Simulation summary

Within optB88-vdW, CuAsSe (Pnma, No. 62) is found to have an electronic density of states near the Fermi level (within about 0.4 eV) of 0.132 states/eV per atom.
Re3SnS4Te4 (R3m, No. 160) was studied in r2SCAN+D3(BJ)-ATM, where its electronic density of states near the Fermi level (within about 0.4 eV) equals 0.390 states/eV per atom.
Within DFT (r2SCAN), SrScAu2Zn2 (C2/m, No. 12) is found to have an electronic density of states near the Fermi level (within about 0.4 eV) of 0.675 states/eV per atom, an arithmetic mean of the Voigt and Reuss shear moduli of 18.58 GPa, a Hill-averaged Young's modulus of 51.18 GPa, a Poisson's ratio (Voigt–Reuss–Hill average) of 0.377, a longitudinal sound velocity v_l (polycrystalline) of 3.337 km s⁻¹ and a transverse wave speed c_T in a polycrystalline solid of 1.482 km s⁻¹.
ZrTaC (C2/m) was studied in DFT (PBEsol), where its electronic density of states near the Fermi level (within about 0.2 eV) equals 0.703 states/eV per atom.
Within PET-OMat-S (machine-learned potential), BeHgS2 (Pmn2_1, No. 31) (remark: without LO-TO splitting) is found to have an ω_max(Γ) of 543 cm-1.
Within PET-OMat-S (machine-learned potential), Y3Sb2Te (P-3m1, No. 164) is found to have a formation energy per atom of -1.26 eV atom⁻¹.
Within r2SCAN+rVV10, neutral V_Te (site 1 of 6) in Mg2Zn5STe6 (R3m, No. 160) (42-atom supercell, referenced to the pure elements) (remark: doubtful: it includes the strain energy of another functional's geometry) is found to have a ΔE_f of 3.21 eV.
Within DFT (r2SCAN), the (010) facet of BaPdO3 (C2/m, No. 12) (film thickness 11.3 Å) is found to have an ionization potential (IP) of 5.03 eV.
Within DFT (r2SCAN), the (10-11) facet of Mg2In3 (R-3m, No. 166) (film thickness 11.5 Å) is found to have an electronic density of states near the Fermi level (within about 0.2 eV) of 0.388 states/eV per atom.
Within HSE06+D3(BJ), S_Br in TaCl3Br (Immm, No. 71) (sublattice concentration 1/8) is found to have a computed largest spacing between adjacent energy levels near the Fermi level of 1.578 eV, a computed energy separation between the highest filled and lowest empty states of 1.578 eV, a net μ_spin per cell of 1 μB and a largest local spin magnetic moment μ_spin of 0.355 μB.
Within DFT (LDA), a 2D sheet of NbSeTe (R3m, No. 160) (1 monolayer) is found to have a formation energy per atom of -0.59 eV atom⁻¹.
Within DFT (LDA), CdSiPAs (I2_12_12_1, No. 24) is found to have a computed band-gap energy of 1.05 eV.
Within DFT (PBEsol), neutral V_Y (next to 3 S and 3 Se) in Y8PtSe3S4 (R-3m, No. 166) (64-atom supercell, referenced to the pure elements) (remark: doubtful) is found to have a ΔE_f of 1.60 eV.
Within DFT (r2SCAN), the (110) facet of VPdAu (I4mm, No. 107) (film thickness 9.7 Å) is found to have an electronic density of states near the Fermi level (within about 0.2 eV) of 0.918 states/eV per atom.
Al3VO6 (Cm, No. 8) was studied in DFT (r2SCAN), where its mass density equals 4.106 g/cc, its average distance from each atom to its closest neighbor equals 1.844 angstrom, its a-axis length equals 10.73 angstrom, its unit cell dimension b equals 2.876 angstrom, its lattice constant c equals 6.198 angstrom and its lattice angle β of the conventional cell equals 105.6 deg.
Within optB88-vdW, Cd substituting for Mg in Mg2YPt9 (P4/mmm) (1 in 4) is found to have an electronic density of states near the Fermi level (within about 0.4 eV) of 0.787 states/eV per atom.
The (100) facet of HfCuSi2 (P4/nmm, No. 129) (film thickness 7.3 Å) was studied in DFT (PBEsol), where its electronic density of states near the Fermi level (within about 0.2 eV) equals 0.576 states/eV per atom.
Ta3NbNi12 (Immm, No. 71) was studied in DFT (r2SCAN), where its formation energy per atom equals -0.32 eV atom⁻¹.
Bi substituting for Ge in SrCuPtGe2 (I-4m2) (1 in 10) was studied in DFT (r2SCAN), where its electronic density of states near the Fermi level (within about 0.4 eV) equals 0.387 states/eV per atom.
Within DFT (PBEsol), Bi_Si in FeAl3Si2 (Pbcn, No. 60) (sublattice concentration 1/8) is found to have an electronic density of states near the Fermi level (within about 0.4 eV) of 0.254 states/eV per atom.
Within MACE-MPA-0 (machine-learned potential), TiCoRhAl (I-4m2, No. 119) is found to have an arithmetic mean of the Voigt and Reuss shear moduli of 70.80 GPa, a Hill-averaged Young's modulus of 189.2 GPa, a Poisson's ratio (Voigt–Reuss–Hill average) of 0.336, a longitudinal sound velocity v_l (polycrystalline) of 6.269 km s⁻¹, a transverse wave speed c_T in a polycrystalline solid of 3.114 km s⁻¹ and a Θ_D (elastic) of 437.4 K.
Within DFT (r2SCAN), the (11-20) facet of Hf3NbC2Si2 (P3m1, No. 156) (film thickness 4.8 Å) is found to have a surface energy γ of 2.33 J/m2.
The (100) facet of Ag2Zn2Sn (P4/mbm, No. 127) (film thickness 11.7 Å) was studied in hybrid DFT (HSE06), where its computed band-gap energy equals 0.00 eV.
Within HSE12+SOC, a (010) film of PbO2 (about 15 Å thick, with S for the outermost O) is found to have a computed band-gap energy of 0.00 eV.
Within DFT (r2SCAN), Bi_Ge in Si2GeSn (P-3m1, No. 164) (sublattice concentration 1/8) is found to have an a-axis length of 4.126 angstrom, a lattice constant c of 13.45 angstrom, a ⟨d_NN⟩ (dopant site, 4-fold coordination) of 2.705 angstrom and a ΔV_atom/V_atom of 2.407 %.
Within DFT (PBEsol), Mg2PtAg3O6 (C2/m, No. 12) is found to have an electronic density of states near the Fermi level (within about 0.4 eV) of 0.467 states/eV per atom, an arithmetic mean of the Voigt and Reuss shear moduli of 39.38 GPa, a Hill-averaged Young's modulus of 107.0 GPa, a Poisson's ratio (Voigt–Reuss–Hill average) of 0.359, a longitudinal sound velocity v_l (polycrystalline) of 4.913 km s⁻¹ and a transverse wave speed c_T in a polycrystalline solid of 2.305 km s⁻¹.
Lu2SbPO8 (P-42m, No. 111) was studied in r2SCAN+rVV10, where its formation energy per atom equals -2.91 eV atom⁻¹.
Within DFT (PBEsol), B substituting for N (site 1 of 2) in Ti2NbMo3N6 (R3) (1 in 24) is found to have a ΔE_sub of 2.29 eV.
Fr5RbH2Cl4 (Cm, No. 8) (dopants on nearby sites) was studied in PET-MAD-S 1.6 (machine-learned potential), where its pair interaction energy (negative = attractive) equals 0.031 eV.
FeCoPd2 (I4/mmm) was studied in EAM (force field), where its softest optical mode frequency at q = 0 (negative if unstable) equals 131.2 cm-1.
Within hybrid DFT (HSE06), HfTiW2O8 (Cm, No. 8) is found to have a computed band-gap energy of 0.00 eV.
Within DFT (PBEsol), Nb5SiAs2 (C2/c, No. 15) (remark: doubtful: it relaxed to a cell whose proportions differ from the given one's by over 8%) is found to have an electronic density of states near the Fermi level (within about 0.4 eV) of 0.548 states/eV per atom.